Task: estimate the r2SCAN+rVV10, harmonic result for Rb2PdP2 [Cmcm, no. 63] (element: Rb).
Answer: RMS displacement of Rb along one axis at 298 K (r2SCAN+rVV10) 0.156 Å